According to optB88-vdW, the Te_S defect in 2H-tantalum disulphide (1/16 substitution) (remark: doubtful: the cells may differ in a second way, such as a distortion that only some of them made, so their differences needn't come from the stated change) has a DOS near E_F (about ±0.4 eV) of 0.636 states/eV per atom.
At the r2SCAN+SOC level, the Cu_Mg defect in trigonal Mg2ScPd2 in P-3m1 (1/12 substitution) shows a DOS near E_F (about ±0.4 eV) of 0.511 states/eV per atom.
At the rev-vdW-DF2 level, a two-dimensional structure of rhombohedral Na2HfI6 in R-3 (1L) shows a calculated E_g^dir of 2.469 eV.
At the r2SCAN level, monoclinic Sn5Si3Ge8 in Pm shows a lattice parameter a of 7.215 angstrom, a cell length b of 4.149 angstrom, a unit cell dimension c of 13.78 angstrom and an angle between the a and c axes of the conventional cell of 90.02 deg.
According to r2SCAN+SOC, tetragonal ZrTi3Ge2 in I4mm has a DOS near E_F (about ±0.4 eV) of 0.937 states/eV per atom.
According to PBEsol, the (100) surface of orthorhombic K2AgVSe4 in Fddd (5.9 Å thick layer) has a largest on-site spin moment of 1.790 μ_B.
At the r2SCAN+SOC level, a neutral Hg vacancy (next to 4 S) in Hg2Zn5S6Se in P1 (28-atom cell, from the pure elements) (remark: doubtful: it includes the strain energy of another functional's geometry) shows an E_form of 2.78 eV.
At the PBEsol level, orthorhombic AgSn2Se3 in Immm (remark: without LO-TO splitting) shows an ω_max(Γ) of 141 cm^-1.
According to PBEsol, the (001) surface of tetragonal Cu4MnSe4 in I-42m (5.6 Å thick layer) has a DOS near E_F (about ±0.2 eV) of 0.558 states/eV per atom, a spin polarization ratio near the Fermi energy of 95.48 % and a largest on-site spin moment of 3.129 μ_B.
At the HSE12s level, the (110) surface of monoclinic FeCo3Ni2 in C2/m (9.6 Å thick layer) shows a calculated band gap of 0.00 eV.
According to LDA, the V_As^0 defect in monoclinic NaSeAsS in Cc (32-site supercell, all Δμ = 0 relative to the elemental phases) (remark: doubtful: it includes the strain energy of another functional's geometry) has an E_form of 1.84 eV.
At the PET-OMat-S (machine-learned potential) level, the (010) surface of TaIr5 in Cmmm (11.6 Å film) shows a specific surface energy of 2.44 J/m2.
At the PBEsol level, the Ca_Bi^0 defect in hexagonal Ca5Bi3 in P63/mcm (32-atom supercell, Ca-rich conditions) shows an E_form of 1.18 eV.
At the rev-vdW-DF2 level, the Cu_Pd defect in orthorhombic LaPd2Ge in Pnma (1/16 substitution) (remark: doubtful: it includes the strain energy of another functional's geometry) shows a ΔE_sub of 1.01 eV.
At the LDA level, the Fe_In defect (3-fold site) in rhombohedral In3Se4 in R-3m (1/12 substitution) shows a DOS near E_F (about ±0.4 eV) of 0.275 states/eV per atom, a spin polarization ratio near the Fermi energy of -39.48 %, a M_tot per cell of 3.938 μ_B and a largest on-site spin moment of 3.140 μ_B.
According to PBEsol, the (100) surface of tetragonal BaYBi in I4/mmm (7.3 Å thick layer) has a specific surface energy of 0.69 J/m2.